{"formula": "NbSiO4", "sg": "C2", "xc": "r2SCAN+rVV10", "V/N [Å³/atom]": 12.1}